Crystal, Theory, Remark, Result
one Co atom on free-standing monolayer 1H-WS2 with one W vacancy, r2SCAN+rVV10, "not checked against measurements; the atom falls into the opening, which then holds it; leaving the opening costs more", barrier to pass through the sheet from where it lands 0.00 eV
W adatom on free-standing 1L 1H-MoTe₂ with one top-face Te atom exchanged for O, RPBE on r2SCAN+rVV10 geometries, not checked against measurements; the top is a crossing of two electronic states; assumes that the spin changes freely, barrier to pass through the sheet from where it lands (from above) 4.44 eV; barrier to pass through the sheet from where it lands (from below) 0.78 eV
one Re atom on free-standing graphene with a divacancy whose 4 rim atoms each carry one H, rev-vdW-DF2 on r2SCAN+rVV10 geometries, "not checked against measurements; a trap on the path costs more to leave; the highest hop lies on one face, not in the crossing; assumes that the spin changes freely; leaving the opening costs more", barrier to pass through the sheet from where it lands 0.65 eV
one Bi adatom on free-standing monolayer h-BN with a tetravacancy (one N and its three neighbours removed) whose 6 rim atoms each hold one H, rev-vdW-DF2 on r2SCAN+rVV10 geometries, not checked against measurements; assumes that the spin changes freely, barrier to pass through the sheet from where it lands 2.32 eV